{"formula": "cristobalite-like BPO₄", "xc": "diffusion Monte Carlo on cohesion (with LDA's fixed nodes, against r²SCAN+rVV10)", "change in cohesive energy on going from DFT to diffusion QMC [eV/atom]": -0.08}
{"formula": "fluorite CaF₂", "xc": "diffusion Monte Carlo on cohesion (with LDA's fixed nodes, against r²SCAN)", "change in cohesive energy on going from DFT to diffusion QMC [eV/atom]": -0.08}
{"formula": "B₃N₃I₂", "sg": "C2, no. 5", "xc": "diffusion Monte Carlo on cohesion (with LDA's fixed nodes, against r²SCAN+rVV10)", "change in cohesive energy on going from DFT to diffusion QMC [eV/atom]": -0.06}
{"formula": "SiB2CS2", "sg": "R3m", "xc": "diffusion Monte Carlo on cohesion (with LDA's fixed nodes, against r²SCAN+rVV10)", "change in cohesive energy on going from DFT to diffusion QMC [eV/atom]": -0.14}
{"formula": "trigonal Mg₃As₂", "xc": "diffusion Monte Carlo on cohesion (with LDA's fixed nodes, against r²SCAN)", "change in cohesive energy on going from DFT to diffusion QMC [eV/atom]": -0.13}
{"formula": "BaCa₂P₂", "sg": "P3̄m1, no. 164", "xc": "diffusion Monte Carlo on cohesion (with LDA's fixed nodes, against r²SCAN+rVV10)", "change in cohesive energy on going from DFT to diffusion QMC [eV/atom]": -0.29}
{"formula": "MgB2C6", "sg": "P21/c", "xc": "diffusion Monte Carlo on cohesion (with LDA's fixed nodes, against r²SCAN)", "change in cohesive energy on going from DFT to diffusion QMC [eV/atom]": -0.10}
{"formula": "Sc₂(SeO₃)₃", "sg": "P6₃/m, no. 176", "xc": "diffusion Monte Carlo on cohesion (with LDA's fixed nodes, against r²SCAN+rVV10)", "change in cohesive energy on going from DFT to diffusion QMC [eV/atom]": -0.16}
{"formula": "AlPSe4", "sg": "I-4", "xc": "diffusion Monte Carlo on cohesion (with LDA's fixed nodes, against r²SCAN)", "change in cohesive energy on going from DFT to diffusion QMC [eV/atom]": 0.04}
{"formula": "Be₁₉SiO₂N₁₀", "sg": "P6₃/mmc, no. 194", "xc": "diffusion Monte Carlo on cohesion (with LDA's fixed nodes, against r²SCAN)", "change in cohesive energy on going from DFT to diffusion QMC [eV/atom]": -0.26}
{"formula": "BrF₅", "sg": "Cmc2₁, no. 36", "xc": "diffusion Monte Carlo on cohesion (with LDA's fixed nodes, against r²SCAN+rVV10)", "change in cohesive energy on going from DFT to diffusion QMC [eV/atom]": -0.31}
{"formula": "Sc₂SeS₂", "sg": "C2/m, no. 12", "xc": "diffusion Monte Carlo on cohesion (with LDA's fixed nodes, against r²SCAN+rVV10)", "change in cohesive energy on going from DFT to diffusion QMC [eV/atom]": -0.31}
{"formula": "SiNF", "sg": "Pca2₁, no. 29", "xc": "diffusion Monte Carlo on cohesion (with LDA's fixed nodes, against r²SCAN)", "change in cohesive energy on going from DFT to diffusion QMC [eV/atom]": 0.06}
{"formula": "CaSiF6", "sg": "R-3", "xc": "diffusion Monte Carlo on cohesion (with LDA's fixed nodes, against r²SCAN)", "change in cohesive energy on going from DFT to diffusion QMC [eV/atom]": 0.02}
{"formula": "B₆S", "sg": "R3̄m, no. 166", "xc": "diffusion Monte Carlo on cohesion (with LDA's fixed nodes, against r²SCAN+rVV10)", "change in cohesive energy on going from DFT to diffusion QMC [eV/atom]": -0.26}
{"formula": "SF2", "sg": "P42/mnm", "xc": "diffusion Monte Carlo on cohesion (with LDA's fixed nodes, against r²SCAN)", "change in cohesive energy on going from DFT to diffusion QMC [eV/atom]": -0.20}